{"formula": "amorphous In-Zn oxide (In:Zn = 1:1)", "case": "In atom (bonded to 6 O at 2.14 to 2.28 Å), defect-free, quenched sample 7", "xc": "HSE06 on r2SCAN geometries", "remark": "such values missed their lab check, which had only other elements; a learned potential made the glass", "¹¹⁵In C_Q [MHz]": 131}